Formula; Space group; Theory; Calculated band gap [eV]
Cs2PdTeO6; P-3m1; r²SCAN; 2.48
MgAg2SiTe4; I-42m, no. 121; GW (G0W0@r2SCAN); 1.64
Cs2HfCl8 (cesium hafnium chloride); C2/m, no. 12; HSE06; 4.14
In4Ge; C2/m; HSE06; 0.00
ZrGeTeSe3; Cmc21; HSE06; 0.94
LiMnP (lithium manganese phosphide); P4/nmm, no. 129; HSE06; 1.43
Ti8WBi2 intermetallic; C2/m, no. 12; r²SCAN; 0.00
Ag2CO2Br2; C2/m, no. 12; HSE06; 3.01